DFT results

Within WC, a Te dopant on a B site in zinc blende BP (F-43m, #216) (1 in 27) (remark: doubtful: it includes the strain energy of another functional's geometry) is found to have a ΔE_sub of 7.20 eV.
A Br dopant on a Se site in GaInAg₂Se₂Te₂ (C2, #5) (1 in 8) was studied in HSE06, where its ΔE_sub equals 0.90 eV.
Bi substituting for Na (next to 8 Na) in Na5Li3 (Im-3m) (1 in 20) was studied in r2SCAN (remark: doubtful), where its ΔE_sub equals -1.46 eV.
Within r2SCAN, a Zn dopant on an Al site in AlTlCu₂Se₄ (I-4, #82) (1 in 4) is found to have a ΔE_sub of 0.90 eV.
An Ag dopant on a Mg site in GaMgBa (P4/nmm, #129) (1 in 8) was studied in PBEsol, where its ΔE_sub equals 0.18 eV.
A Zn dopant on a Cd site in wurtzite CdTe (1 in 18) was studied in PBEsol, where its ΔE_sub equals 0.03 eV.
Within HSE06, a Pt dopant on an Al site in CsCl-type AlNi (1 in 16) is found to have a ΔE_sub of 0.41 eV.
Ir substituting for Cd in zinc-blende CdS (F-43m) (1 in 16) was studied in r²SCAN+rVV10, where its ΔE_sub equals 3.49 eV.